Computed values

plasma-free ALD of iridium on (111)-oriented iridium from successive doses of [(η⁵-C5H4Et)Ir(CO)2], NH3 and H2, doses: 10 Pa for 2 s then 100 Pa for 10 s then 100 Pa for 10 s, with 5 s purges / a mean-field microkinetic model on optB88-vdW//rev-vdW-DF2 (worse than guessing on published processes) (remark: this model missed its lab check; the precursor already loosens a ligand as it lands; the model has no sink for the precursor's carbon, so any that stays limits growth; self-limited growth, with solid C favoured) / net number of Ir atoms deposited per unit area per cycle at 200 °C: 4.6 atoms/nm²
CH3C(CH2)O adsorbed on Cu(111) / RPBE//rev-vdW-DF2 (remark: the same calculation in rev-vdW-DF2 missed its lab check) / formation energy (gas-phase references: CH4, H2O, H2): 4.32 eV